Simulation summary

Within vdW-DF-cx, face-centered cubic nickel (+1.5% uniaxial strain along [111]) is found to have an electronic density of states near the Fermi level (within about 0.2 eV) of 1.712 states/eV per atom, an average Fermi velocity of 2.792 10⁵ m/s, a near-EF spin polarization of -80.05 %, a maximum site-projected spin moment of 0.623 μ_B, an energy difference ΔE with respect to the unstrained lattice of 3.079 meV/atom and a uniaxial tensile stress (negative in compression) of 5.926 GPa. In experiments on unstrained Ni (fcc, Fm-3m), the ordered moment is 0.6 μB (for Ni, 0 K, neutron diffraction).

Within WC, hexagonal La1 Ni1 Sb1 (#194) (+3.6% biaxial strain in the (10-10) plane, other dimensions held) is found to have an electronic density of states near the Fermi level (within about 0.2 eV) of 0.575 states/eV per atom.

trigonal C1 Mg1 Mo1 Nb1 (#164) was studied in HSEsol, where its electronic density of states near the Fermi level (within about 0.2 eV) equals 0.487 states/eV per atom.

trigonal In1 Ni2 (#164) was studied in DFT (PBEsol), where its electronic density of states near the Fermi level (within about 0.2 eV) equals 0.660 states/eV per atom and its E − E(P63/mmc) equals -27.16 meV/atom.

hexagonal Ga1 Hf1 Ni1 (#189) was studied in DFT (PBEsol), where its electronic density of states near the Fermi level (within about 0.2 eV) equals 0.321 states/eV per atom.

Ta2GaC MAX phase (-1% biaxial strain in the (0001) plane) was studied in BLYP, where its electronic density of states near the Fermi level (within about 0.2 eV) equals 0.429 states/eV per atom, its energy difference ΔE with respect to the unstrained lattice equals 2.254 meV/atom and its average of the two in-plane principal stresses (tension taken as positive) equals -2.451 GPa.

tetragonal Ir2 Mn1 Zn1 (#123) was studied in DFT (PBEsol) (remark: not the ground state), where its electronic density of states near the Fermi level (within about 0.2 eV) equals 0.784 states/eV per atom, its average Fermi velocity equals 4.177 10⁵ m/s, its near-EF spin polarization equals 16.32 %, its G_Hill equals 133.1 GPa, its Young's modulus (Voigt–Reuss–Hill average) equals 342.0 GPa and its single-crystal elastic constant C11 equals 524.5 GPa.

Within rSCAN, tetragonal Hf5 Zn3 (#123) is found to have an electronic density of states near the Fermi level (within about 0.2 eV) of 0.584 states/eV per atom.

Within DFT (PBEsol), monoclinic As1 Ca3 Hg2 P3 (#8) is found to have an electronic density of states near the Fermi level (within about 0.2 eV) of 0.097 states/eV per atom.

Y4SeS2 (R-3m) was studied in hybrid DFT (HSE06), where its electronic density of states near the Fermi level (within about 0.2 eV) equals 0.373 states/eV per atom.

orthorhombic In5 Lu3 (#65) was studied in DFT (LDA), where its electronic density of states near the Fermi level (within about 0.2 eV) equals 0.516 states/eV per atom.

cubic Si1 V6 W1 (#200) was studied in r2SCAN+rVV10, where its electronic density of states near the Fermi level (within about 0.2 eV) equals 0.738 states/eV per atom.

Ti2VNi3 (R-3m) (+1% uniaxial strain along [1-100]) was studied in DFT (LDA), where its electronic density of states near the Fermi level (within about 0.2 eV) equals 1.383 states/eV per atom.

rhombohedral ordered Mg0.5Zn0.5La2Ag (#166) (+0.5% uniaxial strain along [0001]) was studied in v2-sregTM, where its electronic density of states near the Fermi level (within about 0.2 eV) equals 1.179 states/eV per atom.

tetragonal Co5 Mo1 Rh1 Ta1 (#123) was studied in MGGAC (remark: doubtful: a missing or small moment may come from starting with too little spin, or none), where its electronic density of states near the Fermi level (within about 0.2 eV) equals 0.801 states/eV per atom.

Within DFT (PBEsol), La2Ag3Pd (Pmm2) is found to have an electronic density of states near the Fermi level (within about 0.2 eV) of 0.745 states/eV per atom.

Within DFT (PBEsol), tetragonal Al1 Ni6 Te2 (#107) (+1.5% uniaxial strain along [001]) is found to have an electronic density of states near the Fermi level (within about 0.2 eV) of 0.620 states/eV per atom, an energy difference ΔE with respect to the unstrained lattice of 0.687 meV/atom and a uniaxial tensile stress (negative in compression) of 1.161 GPa.

Within DFT (PBEsol), MnNi5Pd2 (I4/mmm) is found to have an electronic density of states near the Fermi level (within about 0.2 eV) of 1.393 states/eV per atom, a near-EF spin polarization of -12.81 % and a maximum site-projected spin moment of 3.097 μ_B.

tetragonal Ni1 Si2 Ti2 (#127) (on the lattice of Ti2IrSi2) was studied in TM, where its electronic density of states near the Fermi level (within about 0.2 eV) equals 0.550 states/eV per atom.

TiIr (P4/mmm) was studied in r2SCAN-L, where its electronic density of states near the Fermi level (within about 0.2 eV) equals 0.992 states/eV per atom and its average Fermi velocity equals 4.114 10⁵ m/s.

hexagonal Ge1 Ru2 (#189) was studied in DFT (r2SCAN), where its electronic density of states near the Fermi level (within about 0.2 eV) equals 0.751 states/eV per atom, its G_Hill equals 85.91 GPa, its Young's modulus (Voigt–Reuss–Hill average) equals 230.5 GPa, its single-crystal elastic constant C11 equals 348.0 GPa, its single-crystal elastic constant C12 equals 238.1 GPa and its single-crystal elastic constant C13 equals 164.9 GPa.

Within DFT (PBEsol), tetragonal Ir4 Nb5 Pd1 (#123) (-2% uniaxial strain along [001]) is found to have an electronic density of states near the Fermi level (within about 0.2 eV) of 0.803 states/eV per atom, an energy difference ΔE with respect to the unstrained lattice of 6.930 meV/atom and a uniaxial tensile stress (negative in compression) of -6.838 GPa.

Within WC, tetragonal Cu1 P1 Pt5 (#123) (+2.4% uniaxial strain along [100]) is found to have an electronic density of states near the Fermi level (within about 0.2 eV) of 0.798 states/eV per atom.

Within DFT (r2SCAN), tetragonal TaRu (+1.5% uniaxial strain along [001]) is found to have an electronic density of states near the Fermi level (within about 0.2 eV) of 0.930 states/eV per atom, an average Fermi velocity of 5.193 10⁵ m/s, an energy difference ΔE with respect to the unstrained lattice of 2.179 meV/atom and a uniaxial tensile stress (negative in compression) of 3.008 GPa.